{"formula": "SrRuPF", "sg": "P4/nmm", "xc": "DFT (r2SCAN)", "unscreened Drude plasma frequency ħω_p [eV]": 2.60, "minimum unscreened plasma energy over polarizations [eV]": 0.12, "lowest plasmon energy [eV]": 4.41, "energy width of the transparent range above the plasmon [eV]": 0.00, "solar absorptance of an opaque sample [%]": 65, "T_lum (film thickness 10 nm) [%]": 32}
{"formula": "PtSi3P2", "sg": "P1, no. 1", "xc": "DFT (r2SCAN)", "conduction-band density-of-states effective mass [m0]": 0.37, "300 K effective density of conduction-band states NC [cm⁻³]": 5.7e+18, "energy offset of the second conduction band from the first [eV]": 0.69, "hole effective mass [m0]": 0.36, "hole DOS mass mdh [m0]": 0.65, "valence-band effective DOS at 300 K [cm⁻³]": 1.3e+19}
{"formula": "K4SrPu3O12", "sg": "Im-3m, no. 229", "xc": "DFT (r2SCAN)", "ΔHf [eV atom⁻¹]": -2.64}
{"formula": "Ti6MnSn2", "sg": "P-62m", "xc": "DFT (r2SCAN)", "ΔHf [eV atom⁻¹]": -0.26}